First-principles data

With HSE06-D3//r2SCAN+rVV10, we obtain for [AlMe2(OiPr)]2 adsorbed on hydroxylated α-Al2O3(0001), with 15.3 bridging OH per nm² (coverage 0.73 per nm², intact) (remark: not checked against measurements) an adsorption energy (negative if bound) of -1.04 eV.
Calculations on imidazole adsorbed on bare TiN(100) (coverage 0.86 per nm², intact) with rev-vdW-DF2 (remark: the same calculation in r2SCAN+rVV10 missed its lab check) yield an adsorption energy (negative if bound) of -1.03 eV.
Calculations on Mo(NtBu)2(NMe2)2 adsorbed on bare Cu2O(111) (coverage 0.81 per nm², intact) with r2SCAN+rVV10 (remark: not checked against measurements) yield an adsorption energy (negative if bound) of -3.56 eV.
Calculations on ZrCl$_{4}$ on the (0001) face of β-Si$_{3}$N$_{4}$ with surface densities of 6.0 nm⁻² F and 6.0 nm⁻² NH (coverage 0.67 per nm², intact) with RPBE-D3//r2SCAN+rVV10 (remark: not checked against measurements) yield an adsorption energy (negative if bound) of -0.51 eV.
Calculations on Ir(acac)3 adsorbed on Ir(211) (acac: acetylacetonate) with optB88-vdW//rev-vdW-DF2 (remark: the same calculation in rev-vdW-DF2 missed its lab check) yield an adsorption energy E$_{ads}$ (negative = bound) of -3.32 eV and a ΔE$_{f}$ [Ir(s), CH$_{4}$(g), H$_{2}$O(g), H$_{2}$(g) reference] of 13.35 eV.
Calculations on MoO$_{2}$Cl$_{2}$ on fluorinated bixbyite In$_{2}$O$_{3}$(111) (3.4 bridging F/nm²) (coverage 0.56 per nm², intact) with ωB97M-V//r2SCAN+rVV10 (remark: not checked against measurements; a bond of the surface opens) yield an adsorption energy (negative if bound) of -1.95 eV.
Calculations on HCN adsorbed on Ru(0001) already carrying 9.8 CH adsorbates per square nanometre (1.02 nm² cell) with RPBE//rev-vdW-DF2 (remark: the same calculation in rev-vdW-DF2 missed its lab check on clean surfaces) yield an adsorption energy E$_{ads}$ (negative = bound) of -0.53 eV and a change in adsorption energy relative to the clean surface (positive = weaker binding) of 0.68 eV.
Calculations on HfCp2Cl2 adsorbed on bare Mo(110) (coverage 0.89 per nm², intact) with vdW-DF2 (remark: the same calculation in r2SCAN+rVV10 missed its lab check; at best metastable, as a reacted form is lower in r2SCAN+rVV10) yield an adsorption energy (negative if bound) of -0.98 eV.